We ran PBEsol on CdBe2S2Se (Imm2) (-0.8% uniaxial strain along [100]) and found that its volume is 17.8 Å³ per atom.
We ran PBEsol on Lu₃AcO₄Se₂ (Cm) and found that its shear modulus (Hill average) is 58.11 GPa, its Young's modulus (Hill average) is 148.4 GPa, its highest zone-centre vibration of the computed cell is 521.6 cm⁻¹, its energy of mixing from Ac2O2Se and Lu2O2Se in the P-3m1 structure is 62.32 meV/atom, its Poisson's ratio (Hill average) is 0.277 and its longitudinal speed of sound in a polycrystal is 4.514 km/s.